At the r2SCAN+rVV10 level, the ligand transfer F* + AlCl(CH3)2 → Cl* + AlF(CH3)2, which hands Cl to a top Hf atom (originally bonded to 6 F) on HfF₄ in amorphous form (1.39 nm² surface cell) (remark: a ligand has nearly transferred in the adsorbed state; one site of one small amorphous model) shows a zero-point vibrational energy correction to the barrier from the adsorbed state of -0.02 eV and a ZPE correction to the adsorption energy before reaction of 0.07 eV.

At the PBE0-D3(BJ)//ωB97X-D3(BJ) level, gaseous AsH2I (name: iodoarsine) (remark: not checked against measurements) shows an adiabatic electron affinity of 1.32 eV.

According to hybrid DFT (HSE06), substitutional chlorine on the phosphorus site (Cl_P) in In₄AsP₃ (P-43m, No. 215) (atomically ordered alloy) (remark: a further charge may be stable) has a highest stable charge q of 2 e and a minimum stable charge state of 0.00 e.

According to ωB97M-V//ωB97X-D3(BJ), gaseous GaMe3 (name: trimethylgallium (TMGa)) has a first vertical ionization energy of 9.59 eV.

At the r2SCAN+rVV10//rev-vdW-DF2 level, CH₃N(CH₃)CH₂CHCH₂/θ-CuAl₂(001) (Al-terminated) (remark: the same calculation in rev-vdW-DF2 missed its lab check) shows an Ead (negative = bound) of -2.05 eV and a reaction energy to form it from the gases CH₄, NH₃ and H₂ of 3.96 eV.

According to hybrid DFT (HSE06), substitutional molybdenum on the hafnium site (Mo_Hf) in monoclinic HfO₂ (net spin moment: 2 μB for charge 0, 3 μB for charge -1) (remark: such values missed their lab check) has a relaxation energy in charge state 0, from the equilibrium geometry of charge state -1 of 1.32 eV, a Huang–Rhys factor in charge state 0, starting from the geometry of charge state -1 of 31, an effective phonon frequency ħΩ for charge state 0 in the 0/-1 configuration coordinate diagram of 37 meV, a relaxation energy in charge state -1, from the equilibrium geometry of charge state 0 of 1.43 eV, a Huang–Rhys factor in charge state -1, starting from the geometry of charge state 0 of 41 and an effective phonon frequency ħΩ for charge state -1 in the 0/-1 configuration coordinate diagram of 30 meV.

According to r2SCAN+rVV10, the reaction GeCl2(g) + Cl* → GeCl3* (insertion in a surface bond) at a surface Si atom on Cl/Si(110) (1.25 nm² surface cell) (remark: includes the strain of a crowded layer) has a zero-point correction to Ea from the adsorbed state of -0.01 eV, a change in the transition-state energy on including ZPE, versus separated reactants of 0.00 eV, a ZPE correction to the adsorption energy of the unreacted adsorbed state of 0.01 eV and a change in zero-point energy from the separated reactants to the product of 0.03 eV.

According to r2SCAN-D4/SMD//B3LYP-D4 with no outer waters, the aqueous ligand substitution [GeF₄(OH)(H₂O)]⁻ + HF → [GeF₅(H₂O)]⁻ + H₂O (remark: not checked against measurements, and ωB97M-V/SMD's mean absolute error on binding constants is 8.1 log units) has a decadic logarithm of Keq at 25 °C of 7.3.

According to ωB97M-V/SMD//B3LYP-D4, Sn-O bond breaking by HF(aq) in SnO₂ modeled as a Sn(OH)₃-OSn(OH)₃ cluster (2 additional explicit waters, etchant concentration 1 mol/L, via initial coordination of the entering group to the metal) (remark: this method missed its lab check; the metal has fewer neighbors than in many solids, so may react far more easily than its film; the metal may hold too few waters; ωB97M-V's barriers on metals are below measured ones; forms with a further bridge, which can be much lower, were left out) has a maximum Gibbs energy rise from the reactants or any minimum to a later transition state at 25 °C of 43.3 kJ mol⁻¹ and a decadic logarithm of the Eyring–Polanyi rate per bond in s⁻¹ at 25 °C with etchant at 1 mol dm⁻³ of 5.2.

According to transition-state theory on r2SCAN+rVV10, the reaction Hf(NMe2)4 → Hf(NMe2)3* + NMe2* (Hf(NMe2)4 = tetrakis(dimethylamido)hafnium) at a full inhibitor layer of thiophene (bound by thiophene → C4H4S*; 2.7 per nm²) on bare W(110) (1.48 nm² cell, gas at 10 Pa) (remark: not checked against measurements; with estimated vibrations) has a log10 of the attempt frequency for reaction from the adsorbed state in s⁻¹ at 250 °C of 8.2 and a base-10 logarithm of the unimolecular rate constant from the adsorbed state in s⁻¹ at 250 °C of -6.5.

According to DFT (r2SCAN), the 15 O atoms (those within 4 Å of the defect) at an O vacancy holding one H (charge +1; as H on metal; the missing O was bonded to 3 Ga; nearest metals Ga at 1.8 Å, Ga at 2.0 Å, Ga at 2.0 Å, Zn at 3.2 Å and Ga at 3.4 Å) in amorphous gallium-zinc oxide (5:1 Ga:Zn) (remark: not checked against measurements; a learned potential made the glass; includes a lasting rearrangement of the glass; without the cell's charged background, about 0.2 eV higher per unit of positive charge) has a mean initial-state chemical shift in O 1s binding energy with respect to the same sites in the defect-free host of 0.10 eV.

At the r2SCAN with semicore states level, an O atom (bonded to 1 In, 1 Ga and 2 Zn at 1.84 to 2.29 Å) in low-density a-InGaZnO₄ (ρ = 5.53 g/cm³) (defect-free, melt-quenched sample 6) (remark: such values missed their lab check; a learned potential made the glass) shows a ¹⁷O quadrupolar coupling constant C_Q of -3.08 MHz.

At the hybrid DFT (HSE06) level, vacant Si site in freestanding monolayer WSi₂N₄ (remark: depends on the cell's size; not checked against measurements) shows a formation energy when neutral (from diamond-structure Si) of 10.20 eV.

According to ωB97M-V//ωB97X-D3(BJ), the gas-phase dissociation ZrHF2⁻ → ZrF2 + H⁻ (remark: not checked against measurements; a ground state's spin is unsure) has a dissociation energy D_0 of 3.32 eV.

At the r2SCAN+rVV10 level, an MFM capacitor at V = 0 (film: Pca21 Hf₀.₅Zr₀.₅O₂ (111), both electrodes: Ru (0001)) (6 cation planes thick, ordered alloy, hcp Ru strained to fit the film, abrupt single-domain model, polarization counted from cubic fluorite, with Si in place of all the outermost cations at its top interface, polarized away from the top interface) (remark: not checked against measurements; the film became distorted at an interface) shows an out-of-plane E-field in the film (negative if depolarizing) of 1.9 MV/cm.

At the ωB97M-V//r2SCAN+rVV10 level, benzaldehyde adsorbed on amorphous Si3N4 with 4.3 NH2 and 4.3 NH per nm² (1.16 nm² cell) (remark: not checked against measurements; one patch of a glass that a learned potential made; the slab has a lower form) shows a molecular ΔE_ads (negative for binding) of -0.85 eV.

According to PBEsol ΔSCF on r2SCAN+rVV10 geometries, a C atom (in C2H3O; bonded to O and C, and to Ta of the surface) of reacted acetic acid (split into C2H3O (on Ta) and OH (on Ta)) on bare, distorted (100) surface of cubic TaN (adsorbate coverage of 0.65 per nm²) (remark: not checked against measurements; the thin slab distorts; the surface is metastable, as it has a lower form; the slab is probably too thin, so it may be 0.4 eV off; other products may be lower) has a binding-energy shift ΔEB of the C 1s level from that of C bound to 2 O and one C in gaseous AcOH after addition of the adsorbate-free surface's work function φ of -7.08 eV.

According to ωB97M-V/SMD//B3LYP-D4, Al-O bond breaking by H₂SO₄(aq) in Al₂O₃ modeled as an Al(OH)₂(H₂O)-OAl(OH)₂(H₂O) cluster (3 more waters included explicitly, 1 mol dm⁻³ etchant with its components already associated, metal first takes up the new ligand) (remark: this method missed its lab check; the change with temperature is unreliable; the metal has fewer neighbors than in many solids, so may react far more easily than its film; the metal may hold too few waters; ωB97M-V's barriers on metals are below measured ones; forms with a further bridge, which can be much lower, were left out) has a maximum Gibbs energy rise from the reactants or any minimum to a later transition state at 80 °C of 71.0 kJ mol⁻¹, a log₁₀(k_TST/s⁻¹) per bond (80 °C, [preassociated etchant] = 1 M) of 2.4, a maximum Gibbs energy rise from the reactants or any minimum to a later transition state at 160 °C of 74.1 kJ mol⁻¹ and a log₁₀(k_TST/s⁻¹) per bond (160 °C, [preassociated etchant] = 1 M) of 4.0.

At the DFT (r2SCAN) level, Si-site In at a (110) planar stacking fault (SF) in WSi₂ (I4/mmm, No. 139) (1/4[1-11] translation across the fault plane) (remark: not checked against measurements) shows a ΔE_seg (site adjacent to the fault plane, nearest position, negative = segregation favored) of -0.077 eV.

According to DFT (PBEsol), the Σ19 (32-50)[0001] symmetric tilt grain boundary in hcp Ru (remark: the same calculation in r2SCAN missed its lab check; a lower structure may exist) has a GBE (grain boundary energy) of 1.750 J/m^2.

At the PBE0-D3(BJ) on r2SCAN+rVV10 geometries level, the reaction Si-CH3 + HCl → Si-Cl + CH4 of one molecule with one Si-CH3 bond in organosilicate glass (SiCOH) with one methyl group to three Si (modelled as Si30C10O55H30) (at one 1.84 Å bond picked for a low product, with the attacked Si bonded to 3 O and 1 C, and the leaving C to 3 H and 1 Si at angles of 111°, 111° and 111° to the bond) (remark: barely checked against measurements; the glass is a bond-switching model; probably about 0.2 eV too low, to judge by coupled cluster on molecules) shows a saddle-point energy (isolated molecule + pristine glass taken as zero) of 1.91 eV and an activation barrier ΔE‡ referenced to the molecule's most stable precursor state at the bond of 2.33 eV.

According to RPBE//rev-vdW-DF2, the dissociation step AlH₂(N(CH₃)₂)(ad) → AlH₂(ad) + N(CH₃)₂(ad) on the Mo(110) slab has an Ea from the adsorbed reactant of 0.46 eV and a transition-state energy relative to the gas-phase reactant of -1.52 eV.

According to rev-vdW-DF2, WSe₂ (4 ML, layer sequence AbA BcB CbC AcA) (site order: bottom to top, uppercase = anion) (remark: not checked against measurements) has a VBM energy with the top-side vacuum level set to zero of -5.060 eV and a conduction band minimum relative to the top vacuum level of -3.975 eV.

According to B3LYP-D4/C-PCM with no outer waters, aqueous [Y(NH3)(H2O)7]³⁺ (square antiprismatic, singlet) has a highest harmonic frequency of 3834 cm⁻¹.

According to ωB97X-D3(BJ), gaseous SnBrI2⁻ (singlet, anion of: bromodiiodotin) has a net Hirshfeld charge on the Sn atom of 0.10 e, a net Hirshfeld charge on the Br atom of -0.37 e and a Hirshfeld partial charge on each iodine atom of -0.36 e.

According to DFT (r2SCAN), an O atom (bonded to 1 In and 2 Zn; 3.36 Å from the defect) at interstitial H (charge -1; as a hydroxyl; nearest metals Zn at 2.4 Å, Zn at 2.7 Å, In at 2.7 Å, In at 2.7 Å and In at 2.8 Å) in amorphous In-Ga-Zn oxide (In:Ga:Zn = 1:3:6) (remark: such values missed their lab check; a learned potential made the glass; metals trap two of the electrons, and in HSE06 such forms are almost never as stable as charge +1; includes a lasting rearrangement of the glass) has a ¹⁷O quadrupolar coupling constant C_Q of 5.30 MHz and a quadrupolar asymmetry of 0.28.

At the DFT (r2SCAN) level, an O atom (bonded to 4 In; 3.12 Å from the defect) at interstitial H (charge -1; as a hydroxyl; nearest metals In at 2.5 Å, In at 2.6 Å, In at 2.6 Å, In at 2.7 Å and In at 3.0 Å) in amorphous indium-zinc oxide (5:1 In:Zn) (remark: such values missed their lab check; a learned potential made the glass; it may ionize in a larger cell; metals trap two of the electrons, and in HSE06 such forms are almost never as stable as charge +1; includes a lasting rearrangement of the glass) shows a ¹⁷O quadrupolar coupling constant C_Q of 3.82 MHz and a quadrupolar asymmetry of 0.13.

At the DD-PBE0 level, F_i in a-In-Zn-O (In:Zn = 1:1) (fluoride site at q = -1, F–Zn bond lengths 2.00, 2.11 and 2.27 Å, EF at the CBM, referenced to ½F₂) (remark: a learned potential made the glass; not checked against measurements; one site in one model) shows a ΔEf (charge -1) of -2.78 eV.

According to r2SCAN + dilute-defect thermodynamics, a zirconium-on-aluminum antisite (Zr_Al) in AlZr (Cmcm, No. 63) (remark: not checked against measurements) has an effective energy of formation of the defect at low temperature, stoichiometric crystal of 1.34 eV.

At the rev-vdW-DF2 level, CH₃C adsorbed on Pt(111) (surface cell area 1.29 nm²) shows a work function for an areal density of 6.2 adsorbates per nm² of 3.62 eV, a Δq_Bader per adsorbate (mean, negative for electron gain) at 6.2 nm⁻² of -0.11 e, a work function for an areal density of 7.8 adsorbates per nm² of 3.35 eV, a Δq_Bader per adsorbate (mean, negative for electron gain) at 7.8 nm⁻² of -0.14 e, a work function for an areal density of 8.6 adsorbates per nm² of 3.29 eV and a Δq_Bader per adsorbate (mean, negative for electron gain) at 8.6 nm⁻² of -0.15 e.

According to HISS, H interstitial (H_i) near the interface, o-HfO₂(100) on a-SiO₂ (depth of 0.8 Å in amorphous SiO₂ from interface 2, 1 O neighbor(s) in charge state +1, 2 Hf neighbor(s) in charge state -1) (remark: one site in one model; the H stays a proton, with its electrons on the stack's own atoms; its depth differs with its charge; the same calculation in HSE06 missed its lab check) has an effective correlation energy U_eff at charge state 0 of -3.19 eV.

According to LC-ωPBE-D3(BJ)/SMD//B3LYP-D4, the aqueous cleavage of the Ge-O bond of GeCl(OH)2-OGeH3 (a cluster model of GeO2) by water (3 further explicit waters, in pure water, associative path) (remark: this method missed its lab check; the change with temperature is unreliable) has a log10 of the reaction rate per bond in 1/s from the Eyring equation for pure water at 80 °C of 6.7 and a log10 of the reaction rate per bond in 1/s from the Eyring equation for pure water at 160 °C of 6.3.